Computed values

DFT-PBEsol run on CoFe (11-20) surface in R-3m, t_film = 3.7 Å finished: highest spin moment of any atom = 2.842 μB
DFT-PBE run on HfZrGe2O8 in I-4, neutral missing Ge atom (VGe) (site 1 of 2), 24 atoms per supercell (remark: doubtful) finished: highest spin moment of any atom = 0.427 μB